Computed values

compound & symmetry & system & method & computed smallest direct gap [eV] \\
\hline
BaSrTe2 & P4/mmm & (110) surface, 13.6 Å film & hybrid DFT (HSE06) & 2.473 \\